DFT results

crystal & case & functional & remark & result \\
\hline
baddeleyite-type HfO2 & Ta_i, charge state +3 & r2SCAN meta-GGA & such values missed their lab check, which had only other elements; the ground state's spin is unsure; the frozen core may make Hf's shifts 10 to 20% too large & Hf 4f initial-state CLS (binding-energy scale, perfect-crystal reference) of one atom at a distance of 2.5 Å from the defect centre -0.27 eV; initial-state Hf 4f ΔBE referenced to the defect-free host (1 atom, distance to defect center 2.9 Å, algebraic minimum over 2 nonequivalent sites at that distance) 0.51 eV; initial-state Hf 4f core-level binding energy shift relative to the pristine crystal for an atom 2.9 Å from the defect center (higher value of 2 inequivalent site types at that distance) 0.68 eV; Hf 4f initial-state CLS (binding-energy scale, perfect-crystal reference) of one atom at a distance of 3.0 Å from the defect centre 0.56 eV; Hf 4f initial-state CLS (binding-energy scale, perfect-crystal reference) of one atom at a distance of 3.1 Å from the defect centre 0.48 eV; Hf 4f initial-state CLS (binding-energy scale, perfect-crystal reference) of one atom at a distance of 3.3 Å from the defect centre 0.71 eV \\
zircon-type HfSiO4 & B_Si–F_O complex, charge state 0 & r2SCAN meta-GGA & such values missed their lab check, which had only other elements; the frozen core may make Hf's shifts 10 to 20% too large & Hf 4f initial-state CLS (binding-energy scale, perfect-crystal reference) of one atom at a distance of 2.5 Å from the defect centre 0.18 eV; Hf 4f initial-state CLS (binding-energy scale, perfect-crystal reference) of one atom at a distance of 3.1 Å from the defect centre 0.06 eV; Hf 4f initial-state CLS (binding-energy scale, perfect-crystal reference) of one atom at a distance of 3.4 Å from the defect centre -0.10 eV; Hf 4f initial-state CLS (binding-energy scale, perfect-crystal reference) of one atom at a distance of 3.8 Å from the defect centre 0.09 eV \\